Relaxed structures from a DFT study of these cases:
- a regular Si-Si bond with added S near the interface of Si4O5N2 on Si(001)
- a regular Si-Si bond near the interface of Si4O5N2 on Si(001)

They can include metastable forms and reference structures, such as a clean host or a free molecule. Learned potentials proposed many of the starting structures, and made any amorphous part.

A periodic cell (H6N22O54SSi154, charge -2), relaxed in r2SCAN:
237
Lattice="11.5491 0 0 0 11.5491 0 -0.5436 -0.5228 28.8671" pbc="T T T"
O 10.913 7.296 0.14
O 0.659 11.253 0.087
Si 10.552 11.404 0.336
O 3.455 11.293 0.372
Si 9.264 3.756 0.555
O 5.161 6.044 0.6
Si 2.182 3.533 0.667
Si 4.593 7.561 0.672
Si 5.122 11.301 0.665
S 7.868 0.206 0.836
Si 5.198 3.252 0.834
Si 9.486 7.451 1.028
Si 2.291 7.589 1.04
Si 1.971 11.321 1.077
Si 9.383 1.601 1.616
O 5.595 8.093 1.839
Si 9.617 9.644 1.877
Si 5.488 5.229 2.031
Si 1.792 5.516 2.03
Si 5.475 1.484 2.226
Si 1.777 1.791 2.224
Si 9.372 5.468 2.216
Si 5.631 9.686 2.302
Si 1.855 9.431 2.399
Si 11.231 1.815 3.326
Si 7.567 1.861 3.32
Si 11.392 5.531 3.432
Si 7.398 5.624 3.443
Si 7.705 9.683 3.376
Si 3.656 5.563 3.507
Si 11.349 9.435 3.497
Si 3.631 1.77 3.633
Si 3.744 9.579 3.729
Si 7.519 7.648 4.711
Si 7.583 -0.005 4.79
Si 11.348 3.646 4.832
Si 7.446 3.707 4.825
Si 11.364 7.486 4.807
Si 11.353 11.444 4.756
Si 3.659 3.708 4.942
Si 3.712 7.528 4.872
Si 3.632 -0.08 5.038
Si 9.418 7.534 6.142
Si 5.661 -0.103 6.197
Si 9.469 -0.093 6.177
Si 1.7 3.699 6.24
Si 9.404 3.723 6.177
Si 1.74 7.531 6.184
Si 5.651 7.567 6.189
Si 1.653 11.433 6.234
Si 5.594 3.722 6.266
Si 1.701 9.48 7.528
Si 5.604 9.505 7.54
Si 9.44 9.494 7.5
Si 1.713 1.782 7.6
Si 5.613 1.779 7.59
Si 9.45 1.801 7.565
Si 1.731 5.637 7.59
Si 9.425 5.641 7.556
Si 5.612 5.662 7.589
Si 3.667 1.761 8.916
Si 7.528 1.77 8.937
Si 3.672 5.655 8.944
Si 11.348 5.652 8.945
Si 3.638 9.505 8.868
Si 7.529 9.501 8.899
Si 11.349 9.495 8.899
Si 11.358 1.79 8.955
Si 7.524 5.643 8.951
Si -0.183 -0.151 10.309
Si 3.646 -0.159 10.281
Si 7.514 -0.15 10.314
Si -0.179 3.705 10.296
Si 3.674 3.684 10.264
Si 7.514 3.691 10.274
Si -0.184 7.607 10.283
Si 3.639 7.618 10.27
Si 7.519 7.597 10.278
Si 1.763 3.667 11.642
Si 5.589 3.692 11.629
Si 9.429 3.653 11.617
Si 9.448 7.62 11.632
Si 5.571 7.672 11.611
Si 1.753 -0.161 11.689
Si 5.554 -0.152 11.658
Si 9.446 -0.146 11.68
Si 1.732 7.58 11.669
Si 9.47 5.624 12.842
Si 5.528 5.705 12.847
Si 5.553 1.765 13.016
Si 1.746 5.598 12.965
Si 1.736 1.763 13.064
Si 9.433 1.768 13.056
Si 1.791 9.477 13.09
Si 5.604 9.534 13.112
Si 9.436 9.506 13.078
Si 7.506 5.781 14.045
Si -0.225 5.447 14.251
Si 3.686 5.681 14.311
Si -0.196 1.715 14.444
Si 7.47 1.73 14.383
Si 3.665 1.818 14.439
Si -0.165 9.429 14.404
Si 3.704 9.468 14.532
Si 7.544 9.633 14.517
Si 7.318 3.864 15.29
Si -0.137 7.371 15.532
Si 7.518 7.556 15.594
Si 3.603 3.814 15.749
Si -0.198 -0.232 15.815
Si 3.726 -0.094 15.823
Si -0.275 3.62 15.838
Si 3.724 7.48 15.877
Si 7.609 -0.01 16.061
Si 9.056 3.865 16.751
Si 5.613 4.449 16.805
Si 9.475 7.092 16.778
Si 1.674 6.883 16.93
Si 1.736 0.176 17.03
Si 5.769 6.802 16.951
H 1.718 1.674 17.053
Si 1.694 4.374 17.066
Si 5.569 -0.041 17.317
N 9.272 5.436 17.414
Si 9.667 -0.039 17.478
O 8.294 2.768 17.79
O 1.358 7.846 18.234
O 5.351 10.109 18.219
N 5.64 1.343 18.439
O 6.029 3.954 18.356
N 9.763 7.637 18.422
O 10.233 1.12 18.531
O 6.269 6.977 18.512
O 9.458 10.238 18.47
Si 6.891 2.6 18.614
O 1.979 3.706 18.551
Si 9.688 6.007 18.949
Si 1.834 -0.059 19.364
O 11.123 5.44 19.45
Si 9.373 8.938 19.43
N 3.55 -0.108 19.624
O 3.4 8.664 19.573
Si 4.416 9.935 19.561
Si 1.789 8.37 19.695
Si 4.532 1.316 19.804
Si 7.124 7.057 19.891
Si 10.857 1.326 20.034
N 1.036 1.484 19.953
Si 1.917 3.033 20.03
N 7.785 8.661 20.02
O 7.395 2.313 20.116
N 8.469 5.917 20.122
N 1.169 9.988 20.056
N 3.477 2.52 20.576
O 1.336 7.094 20.681
O 7.545 -0.31 20.811
Si 0.426 5.689 20.818
O 10.357 9.031 20.771
O 5.399 9.698 20.821
O 10.589 -0.002 20.907
O 10.135 2.512 20.877
H 6.125 6.827 20.935
O 1.313 4.286 20.968
Si 7.004 9.736 21.084
Si 7.044 1.178 21.245
Si -0.115 10.2 21.19
N 5.362 1.156 21.354
Si 8.989 5.64 21.735
N 10.726 5.833 22.019
H 2.895 0.516 22.086
Si 3.872 1.608 22.087
O 8.59 4.148 22.215
Si 9.253 2.678 22.258
O 8.009 1.642 22.455
O 8.076 6.702 22.544
O 7.308 9.267 22.613
O 0.538 10.391 22.665
Si 7.215 7.814 23.339
O 5.626 7.436 23.374
O 10.21 2.476 23.531
O 3.936 2.05 23.649
Si 10.948 6.121 23.713
H 1.133 4.574 23.791
O 10.844 7.712 24.008
Si 1.011 10.897 24.169
N 0.841 5.403 24.293
O 3.22 8.099 24.331
O 2.525 -0.076 24.362
H 7.045 4.357 24.358
O 9.612 5.534 24.443
O 0.083 0.588 24.611
Si 4.699 7.527 24.706
Si 3.602 1.02 24.923
Si 10.489 1.681 24.919
N 7.82 7.739 24.932
N 0.867 9.48 25.103
N 7.076 4.953 25.171
O 9.768 9.895 25.197
Si 8.358 6.075 25.334
Si 10.89 8.742 25.271
O 4.944 0.233 25.352
O 4.58 6.04 25.38
O 9.189 0.905 25.475
Si 2.179 8.495 25.536
N 5.366 8.635 25.832
O 10.967 2.788 25.978
Si 1.325 5.521 25.956
N 7.311 10.542 26.022
O 3.058 1.925 26.145
Si 7.051 8.829 26.062
Si 8.961 10.981 26.131
Si 5.706 5.153 26.185
O 1.771 7.059 26.168
O 2.45 4.439 26.377
Si 5.962 -0.072 26.621
O 10.822 7.91 26.65
O 2.925 9.364 26.655
N 5.066 3.695 26.808
N 8.85 6.137 26.949
Si 3.389 3.277 27.033
N -0.02 5.252 26.994
O 6.48 1.369 27.137
Si 4.428 9.142 27.184
Si -0.418 3.613 27.361
O 6.279 6.053 27.415
Si 10.438 6.515 27.41
O 7.457 8.369 27.564
O 9.576 10.909 27.608
N 5.077 10.589 27.822
Si 6.07 2.744 27.913
Si 7.621 6.785 27.977
O 0.727 2.845 28.184
O 4.372 7.928 28.237
O 9.871 3.585 28.328
O 7.416 3.468 28.437
H 1.229 7.304 28.546
N 3.181 2.978 28.742

A periodic cell (H6N22O54SSi154, charge -1, net moment 1 μB), relaxed in r2SCAN:
237
Lattice="11.5491 0 0 0 11.5491 0 -0.5436 -0.5228 28.8671" pbc="T T T"
O 10.886 7.288 0.137
O 3.182 11.187 0.118
O 0.39 11.365 0.233
Si 4.827 11.458 0.297
Si 4.985 2.244 0.407
Si 10.259 11.321 0.353
Si 9.142 3.793 0.556
Si 2.166 3.494 0.696
Si 4.683 7.455 0.694
S 7.953 0.486 0.837
O 5.262 5.922 0.894
Si 2.36 7.544 1.05
Si 9.451 7.457 1.003
Si 1.817 11.311 1.038
O 5.662 8.317 1.664
Si 9.326 1.826 1.841
Si 9.588 9.604 1.953
Si 1.836 5.508 2.071
Si 9.34 5.518 2.219
Si 5.558 9.905 2.163
Si 1.831 1.783 2.253
Si 5.493 5.22 2.405
Si 1.836 9.425 2.355
Si 5.567 2.817 2.53
Si 7.62 9.847 3.336
Si 11.289 1.829 3.375
Si 11.388 5.566 3.419
Si 7.6 2.148 3.517
Si 11.361 9.457 3.513
Si 7.458 5.783 3.582
Si 3.67 2.027 3.694
Si 3.585 5.689 3.667
Si 3.734 9.699 3.663
Si 7.52 7.833 4.747
Si 11.36 -0.081 4.78
Si 7.561 0.135 4.795
Si 11.357 7.523 4.824
Si 11.34 3.712 4.856
Si 3.695 7.695 4.91
Si 3.706 0.06 4.97
Si 7.527 3.924 5.021
Si 3.577 3.86 5.11
Si 1.708 -0.006 6.196
Si 5.667 -0.009 6.225
Si 9.461 -0.001 6.183
Si 1.725 7.643 6.213
Si 5.645 7.678 6.213
Si 9.422 7.652 6.173
Si 5.583 3.826 6.339
Si 9.473 3.835 6.302
Si 1.631 3.802 6.35
Si 1.711 9.599 7.53
Si 9.447 9.598 7.529
Si 1.705 1.847 7.633
Si 5.613 1.863 7.627
Si 9.464 1.87 7.612
Si 1.708 5.761 7.644
Si 5.61 5.774 7.631
Si 9.448 5.775 7.621
Si 5.611 9.599 7.569
Si 3.663 1.83 8.942
Si 3.639 9.585 8.883
Si 7.534 9.579 8.923
Si 11.363 9.608 8.916
Si 7.532 1.835 8.966
Si 11.364 1.844 9
Si 3.665 5.74 8.973
Si 7.527 5.727 8.984
Si 11.351 5.773 9.012
Si 3.646 -0.091 10.303
Si 7.517 -0.084 10.342
Si -0.175 3.783 10.313
Si 3.671 3.756 10.28
Si 7.515 3.761 10.291
Si -0.175 7.722 10.32
Si 3.638 7.699 10.29
Si 7.522 7.676 10.304
Si -0.178 -0.079 10.359
Si 5.589 3.749 11.641
Si 9.431 3.712 11.629
Si 5.572 7.733 11.628
Si 1.763 -0.106 11.718
Si 5.554 -0.1 11.676
Si 9.443 -0.091 11.708
Si 1.764 3.726 11.658
Si 1.739 7.652 11.696
Si 9.45 7.694 11.653
Si 9.473 5.683 12.846
Si 5.527 5.759 12.855
Si 5.554 1.816 13.025
Si 1.748 5.656 12.977
Si 1.741 1.818 13.079
Si 9.433 1.825 13.068
Si 1.799 9.534 13.117
Si 5.604 9.584 13.129
Si 9.434 9.56 13.102
Si 7.506 5.822 14.049
Si -0.225 5.486 14.251
Si 3.689 5.72 14.322
Si -0.194 1.748 14.448
Si 7.469 1.766 14.388
Si 3.67 1.855 14.45
Si -0.164 9.468 14.415
Si 3.707 9.501 14.549
Si 7.542 9.667 14.53
Si 7.314 3.898 15.287
Si -0.137 7.406 15.531
Si 7.511 7.588 15.603
Si -0.204 -0.2 15.822
Si 3.724 -0.064 15.825
Si -0.272 3.649 15.829
Si 3.609 3.846 15.754
Si 3.723 7.51 15.893
Si 7.61 0.017 16.059
Si 9.06 3.879 16.734
Si 5.62 4.462 16.819
Si 9.473 7.111 16.768
Si 1.668 6.897 16.927
Si 1.733 0.193 17.028
Si 5.766 6.815 16.953
H 1.716 1.69 17.064
Si 1.693 4.392 17.059
Si 5.574 -0.037 17.304
N 9.287 5.449 17.386
Si 9.656 -0.031 17.485
O 8.307 2.78 17.775
O 1.334 7.839 18.237
O 5.364 10.107 18.199
N 5.649 1.348 18.416
O 6.048 3.953 18.363
N 9.761 7.639 18.413
O 10.225 1.12 18.54
O 1.971 3.703 18.533
O 6.267 6.97 18.512
O 9.426 10.238 18.465
Si 6.91 2.592 18.607
Si 9.706 6.005 18.925
Si 1.837 -0.069 19.355
O 11.142 5.439 19.427
Si 9.356 8.931 19.42
O 3.398 8.652 19.538
Si 4.417 9.921 19.533
N 3.557 -0.118 19.592
Si 1.79 8.359 19.69
Si 4.54 1.308 19.771
N 1.041 1.472 19.945
Si 7.134 7.018 19.884
Si 10.864 1.311 20.038
Si 1.92 3.021 20.008
N 7.781 8.626 20.026
O 7.429 2.253 20.094
N 8.483 5.873 20.088
N 1.175 9.977 20.05
N 3.482 2.508 20.542
O 1.339 7.082 20.681
O 7.542 -0.365 20.846
Si 0.438 5.668 20.803
O 10.349 9.009 20.75
O 5.383 9.67 20.803
O 10.592 -0.023 20.899
O 10.156 2.486 20.905
H 6.14 6.767 20.926
O 1.327 4.27 20.952
Si 6.982 9.684 21.091
Si 7.05 1.138 21.236
Si -0.125 10.171 21.167
N 5.366 1.143 21.323
Si 9.002 5.571 21.695
H 2.894 0.486 22.03
Si 3.864 1.583 22.038
N 10.731 5.763 22.003
O 8.59 4.094 22.206
Si 9.257 2.628 22.275
O 8.007 1.598 22.455
O 8.1 6.634 22.505
O 7.24 9.171 22.616
O 0.499 10.317 22.654
O 5.625 7.239 23.326
Si 7.196 7.697 23.298
O 3.898 2.014 23.604
O 10.197 2.415 23.566
Si 10.934 6.001 23.704
H 1.107 4.431 23.785
O 10.846 7.587 24.026
Si 0.993 10.806 24.145
O 2.509 -0.167 24.283
N 0.805 5.25 24.296
O 3.197 7.903 24.275
H 7.028 4.246 24.378
O 9.598 5.417 24.44
O 0.08 0.499 24.624
Si 4.681 7.337 24.643
Si 3.577 0.934 24.829
Si 10.487 1.594 24.936
N 7.817 7.611 24.887
N 0.876 9.375 25.067
O 4.926 0.133 25.207
N 7.082 4.816 25.211
O 9.78 9.805 25.172
Si 8.348 5.963 25.323
Si 10.897 8.649 25.254
O 4.573 5.874 25.371
O 9.187 0.805 25.48
Si 2.166 8.345 25.474
N 5.358 8.46 25.742
N 7.29 10.399 25.893
O 10.981 2.667 26.03
Si 1.269 5.394 25.956
Si 7.03 8.695 25.981
O 3.04 1.8 26.081
O 1.72 6.933 26.135
Si 8.926 10.868 26.078
Si 5.698 5.015 26.208
Si 5.947 -0.207 26.448
O 2.385 4.314 26.42
O 2.938 9.186 26.593
O 10.815 7.864 26.661
N 5.03 3.559 26.815
O 6.564 1.227 26.912
N 8.823 6.091 26.944
Si 3.35 3.137 26.992
N -0.089 5.177 26.998
Si 4.439 8.928 27.102
Si 11.008 3.557 27.384
Si 10.41 6.475 27.407
O 6.259 5.905 27.459
O 7.376 8.289 27.518
O 9.437 10.759 27.601
N 5.053 10.432 27.662
Si 6.005 2.475 27.813
Si 7.58 6.72 27.959
O 4.35 7.685 28.136
O 9.622 3.526 28.183
O 0.517 2.875 28.376
H 1.294 7.221 28.549
O 7.171 3.286 28.605
N 3.089 2.72 28.668

A periodic cell (H6N22O54SSi154), relaxed in r2SCAN:
237
Lattice="11.5491 0 0 0 11.5491 0 -0.5436 -0.5228 28.8671" pbc="T T T"
O 10.876 7.345 0.086
O 3.152 11.229 0.101
Si 10.332 11.018 0.173
O 0.349 11.486 0.274
Si 4.801 11.469 0.263
Si 4.989 2.255 0.404
S 8.706 0.785 0.6
Si 9.129 3.931 0.618
Si 2.18 3.522 0.691
Si 4.68 7.472 0.687
O 5.256 5.938 0.892
Si 9.448 7.477 0.966
Si 2.355 7.567 1.029
Si 1.809 11.359 1.052
O 5.653 8.335 1.666
Si 9.613 9.559 1.951
Si 9.382 2.148 2.115
Si 1.834 5.537 2.061
Si 5.544 9.926 2.148
Si 9.334 5.62 2.242
Si 1.857 1.825 2.263
Si 1.833 9.45 2.334
Si 5.482 5.242 2.401
Si 5.548 2.836 2.526
Si 7.617 9.867 3.318
Si 11.36 1.878 3.446
Si 11.393 5.603 3.419
Si 11.376 9.481 3.517
Si 7.535 2.149 3.581
Si 7.439 5.815 3.582
Si 3.677 2.044 3.719
Si 3.576 5.712 3.665
Si 3.728 9.727 3.654
Si 7.51 7.859 4.745
Si 11.357 -0.068 4.8
Si 7.553 0.121 4.817
Si 11.357 7.55 4.832
Si 11.351 3.771 4.885
Si 3.689 7.72 4.903
Si 3.702 0.072 4.98
Si 7.516 3.963 5.036
Si 3.574 3.889 5.117
Si 1.708 0.008 6.211
Si 5.655 -0.001 6.243
Si 9.459 0.014 6.198
Si 1.726 7.666 6.218
Si 5.634 7.708 6.214
Si 9.415 7.676 6.171
Si 9.466 3.853 6.312
Si 1.64 3.826 6.371
Si 5.574 3.85 6.353
Si 1.707 9.613 7.543
Si 9.441 9.612 7.54
Si 1.7 1.863 7.644
Si 5.609 1.88 7.634
Si 9.458 1.887 7.622
Si 5.607 5.801 7.636
Si 9.438 5.797 7.624
Si 5.602 9.613 7.588
Si 1.706 5.787 7.655
Si 3.632 9.598 8.898
Si 7.529 9.591 8.934
Si 11.357 9.619 8.926
Si 3.659 1.843 8.951
Si 7.525 1.848 8.975
Si 11.359 1.857 9.009
Si 7.521 5.744 8.991
Si 3.663 5.758 8.983
Si 11.344 5.789 9.016
Si 3.64 -0.078 10.314
Si -0.182 3.796 10.318
Si 3.667 3.769 10.286
Si 7.508 3.775 10.296
Si -0.183 7.732 10.329
Si 3.632 7.711 10.304
Si 7.518 7.688 10.315
Si -0.185 -0.068 10.367
Si 7.511 -0.072 10.35
Si 9.424 3.72 11.634
Si 5.583 3.757 11.648
Si 5.567 7.742 11.637
Si 1.756 -0.098 11.725
Si 5.548 -0.093 11.683
Si 9.437 -0.084 11.716
Si 1.758 3.735 11.662
Si 1.731 7.659 11.705
Si 9.444 7.701 11.663
Si 9.465 5.689 12.853
Si 5.521 5.766 12.863
Si 5.548 1.821 13.031
Si 1.741 5.662 12.984
Si 1.734 1.825 13.083
Si 9.426 1.832 13.074
Si 1.791 9.541 13.125
Si 5.597 9.591 13.137
Si 9.427 9.567 13.11
Si 7.499 5.825 14.057
Si -0.233 5.487 14.256
Si 3.682 5.723 14.326
Si 7.462 1.765 14.394
Si -0.172 9.472 14.424
Si -0.201 1.75 14.453
Si 3.663 1.857 14.454
Si 7.535 9.669 14.538
Si 3.7 9.502 14.555
Si 7.302 3.897 15.289
Si -0.145 7.407 15.534
Si 7.503 7.59 15.611
Si -0.214 -0.196 15.83
Si 3.717 -0.063 15.829
Si -0.281 3.649 15.832
Si 3.602 3.846 15.755
Si 3.716 7.51 15.898
Si 7.604 0.014 16.066
Si 9.049 3.873 16.735
Si 5.611 4.458 16.825
Si 9.466 7.108 16.773
Si 1.66 6.892 16.928
Si 1.726 0.189 17.033
Si 5.757 6.811 16.958
H 1.71 1.686 17.072
Si 1.685 4.387 17.059
Si 5.566 -0.046 17.306
N 9.274 5.446 17.381
Si 9.648 -0.036 17.499
O 8.298 2.776 17.777
O 1.322 7.833 18.236
O 5.355 10.095 18.197
N 5.643 1.337 18.419
O 6.038 3.943 18.366
N 9.758 7.626 18.42
O 1.965 3.687 18.527
O 6.257 6.961 18.517
O 9.427 10.226 18.47
O 10.208 1.116 18.558
Si 6.902 2.584 18.612
Si 9.7 5.99 18.922
Si 1.829 -0.083 19.359
O 11.138 5.416 19.408
Si 9.355 8.918 19.427
O 3.388 8.636 19.538
Si 4.408 9.905 19.532
N 3.549 -0.133 19.594
Si 1.78 8.345 19.691
Si 4.533 1.291 19.77
Si 7.13 7.002 19.884
N 1.032 1.458 19.95
Si 1.915 3.004 20.001
N 7.779 8.608 20.028
Si 10.855 1.299 20.053
O 7.423 2.241 20.1
N 8.476 5.848 20.086
N 1.168 9.963 20.054
N 3.476 2.494 20.537
O 1.326 7.063 20.676
Si 0.434 5.643 20.784
O 10.346 8.994 20.761
O 5.376 9.652 20.801
O 7.533 11.169 20.843
O 10.582 -0.039 20.905
O 10.153 2.464 20.942
O 1.329 4.254 20.945
H 6.142 6.749 20.931
Si 6.975 9.668 21.087
Si 7.037 1.121 21.235
Si -0.129 10.159 21.172
N 5.355 1.125 21.325
Si 8.993 5.536 21.688
H 2.878 0.484 22.037
Si 3.855 1.576 22.034
N 10.725 5.702 21.984
O 8.574 4.07 22.231
Si 9.238 2.6 22.3
O 7.985 1.573 22.466
O 8.105 6.606 22.511
O 7.232 9.152 22.614
O 0.506 10.325 22.656
O 5.619 7.217 23.318
Si 7.191 7.674 23.284
O 3.893 2.012 23.602
O 10.147 2.374 23.614
Si 10.948 5.958 23.673
H 1.181 4.437 23.765
O 10.899 7.558 23.918
Si 1.005 10.803 24.143
O 2.526 -0.186 24.297
H 7.011 4.246 24.346
N 0.808 5.211 24.297
O 3.184 7.887 24.272
O 9.618 5.419 24.453
O 0.106 0.501 24.646
Si 4.668 7.321 24.625
Si 3.587 0.93 24.823
N 7.806 7.588 24.882
Si 10.489 1.564 24.974
O 9.768 9.759 24.96
Si 10.896 8.614 25.14
N 0.872 9.363 25.056
O 4.952 0.148 25.2
N 7.08 4.795 25.193
Si 8.344 5.944 25.308
O 4.566 5.859 25.36
Si 2.157 8.333 25.472
O 9.239 0.729 25.58
N 5.342 8.452 25.724
N 7.298 10.37 25.888
Si 1.265 5.38 25.953
Si 7.011 8.667 25.968
Si 8.964 10.739 25.988
O 3.051 1.787 26.086
O 10.943 2.654 26.07
O 1.714 6.92 26.139
Si 5.696 5.002 26.187
Si 5.967 -0.208 26.434
O 2.388 4.308 26.428
O 10.77 7.819 26.541
O 2.929 9.18 26.593
N 5.04 3.545 26.808
N 8.8 6.058 26.94
O 6.578 1.212 26.951
Si 3.356 3.13 26.983
N -0.094 5.169 27.001
Si 4.436 8.927 27.085
Si 11.002 3.556 27.409
Si 10.392 6.47 27.361
O 9.564 10.316 27.444
O 6.242 5.881 27.453
O 7.341 8.266 27.512
N 5.057 10.434 27.652
Si 6.022 2.488 27.815
Si 7.561 6.7 27.943
O 4.359 7.695 28.133
O 9.648 3.536 28.268
O 0.536 2.872 28.376
H 1.287 7.244 28.53
O 7.175 3.291 28.646
N 3.103 2.728 28.667

A periodic cell (H6N22O54SSi154, charge -2), relaxed in r2SCAN:
237
Lattice="11.5491 0 0 0 11.5491 0 -0.5436 -0.5228 28.8671" pbc="T T T"
O 3.231 11.164 0.126
O 10.881 7.259 0.153
O 0.477 11.317 0.166
Si 4.882 11.455 0.33
Si 4.98 2.236 0.424
Si 10.371 11.414 0.382
Si 9.144 3.729 0.537
Si 2.164 3.481 0.71
Si 4.676 7.449 0.703
O 5.256 5.916 0.897
S 7.612 0.48 0.975
Si 9.443 7.434 1.024
Si 1.869 11.295 1.033
Si 2.355 7.539 1.064
Si 9.351 1.657 1.651
O 5.652 8.305 1.677
Si 9.563 9.625 1.903
Si 1.833 5.501 2.084
Si 9.336 5.467 2.215
Si 5.563 9.899 2.166
Si 1.838 1.769 2.265
Si 5.493 5.218 2.412
Si 1.836 9.423 2.369
Si 5.579 2.823 2.541
Si 11.262 1.862 3.333
Si 7.624 9.857 3.319
Si 7.641 2.129 3.43
Si 11.38 5.564 3.424
Si 11.336 9.478 3.49
Si 7.463 5.77 3.59
Si 3.68 2.033 3.689
Si 3.587 5.692 3.674
Si 3.737 9.698 3.674
Si 7.527 7.834 4.736
Si 11.359 -0.048 4.751
Si 7.562 0.156 4.769
Si 11.351 7.539 4.807
Si 11.347 3.706 4.856
Si 3.695 7.697 4.918
Si 3.706 0.066 4.971
Si 7.534 3.884 4.995
Si 3.582 3.859 5.115
Si 1.699 -0.002 6.183
Si 5.677 -0.008 6.21
Si 9.461 0.007 6.161
Si 1.718 7.649 6.208
Si 5.655 7.675 6.209
Si 9.422 7.653 6.167
Si 1.632 3.809 6.35
Si 5.598 3.826 6.33
Si 9.471 3.838 6.29
Si 1.711 9.606 7.523
Si 9.449 9.607 7.515
Si 1.705 1.849 7.626
Si 5.615 1.862 7.618
Si 9.466 1.872 7.599
Si 1.707 5.767 7.642
Si 5.612 5.772 7.626
Si 9.45 5.774 7.613
Si 5.613 9.602 7.559
Si 3.665 1.832 8.934
Si 3.642 9.587 8.875
Si 7.538 9.583 8.913
Si 11.362 9.611 8.909
Si 7.534 1.838 8.957
Si 11.363 1.847 8.993
Si 3.667 5.746 8.969
Si 7.53 5.73 8.978
Si 11.351 5.776 9.009
Si 3.648 -0.089 10.297
Si 7.519 -0.081 10.335
Si -0.174 3.785 10.308
Si 3.672 3.758 10.272
Si 7.517 3.763 10.284
Si -0.174 7.726 10.316
Si 3.639 7.704 10.287
Si 7.524 7.68 10.297
Si -0.177 -0.076 10.353
Si 9.432 3.714 11.624
Si 5.59 3.752 11.635
Si 5.574 7.738 11.623
Si 9.451 7.697 11.648
Si 1.764 -0.103 11.712
Si 5.556 -0.097 11.67
Si 9.444 -0.088 11.704
Si 1.766 3.729 11.653
Si 1.74 7.657 11.693
Si 9.474 5.686 12.842
Si 5.529 5.762 12.851
Si 5.555 1.819 13.02
Si 1.75 5.659 12.972
Si 1.742 1.82 13.074
Si 9.434 1.828 13.065
Si 1.799 9.538 13.116
Si 5.605 9.588 13.125
Si 9.435 9.563 13.1
Si 7.507 5.825 14.046
Si -0.223 5.49 14.248
Si 3.691 5.723 14.318
Si -0.193 1.751 14.445
Si 7.47 1.77 14.386
Si 3.671 1.859 14.446
Si -0.164 9.472 14.415
Si 3.709 9.505 14.547
Si 7.543 9.67 14.529
Si 7.316 3.901 15.286
Si -0.136 7.409 15.53
Si 7.513 7.591 15.601
Si -0.205 -0.195 15.822
Si 3.725 -0.06 15.823
Si -0.27 3.652 15.827
Si 3.611 3.849 15.752
Si 3.725 7.513 15.89
Si 7.61 0.02 16.058
Si 9.062 3.883 16.734
Si 5.621 4.466 16.817
Si 9.475 7.113 16.768
Si 1.671 6.899 16.924
Si 1.733 0.198 17.027
Si 5.768 6.818 16.953
H 1.717 1.695 17.069
Si 1.694 4.394 17.058
Si 5.573 -0.032 17.302
N 9.289 5.452 17.39
Si 9.656 -0.027 17.486
O 8.308 2.785 17.777
O 1.338 7.839 18.238
O 5.366 10.112 18.2
N 5.647 1.352 18.417
O 6.048 3.957 18.363
N 9.761 7.643 18.414
O 10.223 1.122 18.547
O 1.973 3.708 18.536
O 6.27 6.974 18.513
O 9.428 10.242 18.468
Si 6.91 2.596 18.606
Si 9.706 6.009 18.928
Si 1.837 -0.065 19.353
O 11.141 5.445 19.434
Si 9.356 8.934 19.421
O 3.4 8.657 19.539
Si 4.419 9.927 19.534
N 3.557 -0.114 19.592
Si 1.792 8.362 19.69
Si 4.54 1.312 19.773
N 1.041 1.476 19.947
Si 7.135 7.022 19.886
Si 10.865 1.312 20.043
Si 1.92 3.025 20.011
N 7.781 8.63 20.027
N 1.175 9.98 20.047
O 7.429 2.255 20.094
N 8.483 5.878 20.091
N 3.48 2.51 20.546
O 1.342 7.087 20.683
O 7.543 -0.361 20.85
Si 0.437 5.675 20.811
O 10.351 9.011 20.75
O 5.384 9.676 20.804
O 10.597 -0.022 20.905
O 10.158 2.486 20.911
H 6.138 6.771 20.925
O 1.325 4.275 20.955
Si 6.983 9.688 21.096
Si 7.05 1.143 21.238
Si -0.12 10.171 21.17
N 5.366 1.146 21.323
Si 9.002 5.58 21.701
H 2.895 0.482 22.028
Si 3.864 1.581 22.043
N 10.73 5.779 22.01
O 8.593 4.099 22.202
Si 9.259 2.633 22.282
O 8.006 1.605 22.456
O 8.094 6.643 22.501
O 7.239 9.175 22.619
O 0.51 10.306 22.653
O 5.623 7.243 23.329
Si 7.193 7.701 23.308
O 3.9 2.006 23.607
O 10.196 2.419 23.573
Si 10.927 6.011 23.717
H 1.064 4.412 23.799
O 10.832 7.594 24.053
Si 0.998 10.798 24.149
O 2.512 -0.172 24.282
N 0.798 5.253 24.296
O 3.199 7.898 24.275
H 7.033 4.238 24.384
O 9.586 5.416 24.431
O 0.076 0.491 24.607
Si 4.683 7.334 24.653
Si 3.581 0.927 24.839
Si 10.492 1.59 24.942
N 7.817 7.614 24.891
N 0.878 9.369 25.07
O 4.931 0.132 25.215
N 7.08 4.816 25.212
O 9.791 9.813 25.245
Si 8.344 5.964 25.331
Si 10.899 8.65 25.291
O 4.574 5.867 25.37
O 9.19 0.808 25.482
Si 2.168 8.336 25.477
N 5.357 8.456 25.751
N 7.291 10.398 25.901
O 11.009 2.656 26.029
Si 1.266 5.386 25.961
Si 7.03 8.696 25.994
O 3.032 1.797 26.08
O 1.72 6.923 26.13
Si 8.917 10.887 26.126
Si 5.696 5.004 26.214
O 2.382 4.304 26.412
Si 5.947 -0.213 26.468
O 2.934 9.177 26.595
O 10.833 7.855 26.691
N 5.026 3.549 26.814
O 6.568 1.222 26.921
N 8.826 6.094 26.945
Si 3.346 3.13 27.002
N -0.09 5.168 26.999
Si 4.435 8.926 27.115
Si 11.006 3.546 27.39
Si 10.412 6.462 27.425
O 6.26 5.901 27.456
O 7.379 8.28 27.524
N 5.049 10.424 27.66
O 9.376 10.845 27.663
Si 5.997 2.463 27.831
Si 7.581 6.711 27.971
O 9.601 3.521 28.146
O 4.347 7.677 28.141
O 0.499 2.87 28.399
O 7.164 3.291 28.597
H 1.287 7.217 28.564
N 3.08 2.719 28.668
